First-principles data

formula  symmetry  system  method  volume [Å³ per atom]
Ca₃MoO₆  P2₁/c, #14  -  r²SCAN+rVV10  12.7
Mn4RuSiB2  I4/mcm  -  r2SCAN  10.8
HfO₅Sc₂  P1̄, #2  -  r2SCAN  12.3
OV₂Zr₂  Fd3̄m, #227  -  PBEsol  14.5
BiRu3O9  R-3  -  HSE06+D3  12.6
Li10Ca4CdSi5S20  I222  -  r²SCAN+rVV10  19.0
NbSiO  Cmcm  -  r2SCAN  12.6
AlPtTi  Pnma, #62  spin-paired calculation  r2SCAN  15.9
Dy₂GaPt₆  C2/m, #12  -  r2SCAN  18.0
KSr2LaGe2Se2S6  P-1  no spin  r²SCAN+rVV10  26.3
ordered Hf₀.₅Zr₀.₅O₂  C2/m, #12  -  r2SCAN  14.7
AgGa₂Te₄  R3̄m, #166  -  r²SCAN+rVV10  30.2